Computed values

| Formula | Space group | Case | Theory | Result |
|---|---|---|---|---|
| ZnGa2SnO6 | R3 | +2% uniaxial strain along [11-20] | DFT (PBEsol) | volume 10.6 Å^3/atom |
| vacancy-ordered double perovskite Cs2HfBr6 | Fm-3m | - | PBEsol+D3(BJ)-ATM+SOC | theoretical band gap 2.91 eV |
| MgSn3S4 | #166 | - | SevenNet-l3i5 (machine-learned potential) | G_Hill 22.14 GPa; aggregate Young's modulus Y (VRH) 58.75 GPa; single-crystal elastic constant C11 78.53 GPa; single-crystal elastic constant C12 40.68 GPa; single-crystal elastic constant C13 46.83 GPa; single-crystal elastic constant C33 84.07 GPa |
| Cu2InSn | #59 | Pmmn before relaxation | r2SCAN meta-GGA | volume 18.5 Å^3/atom |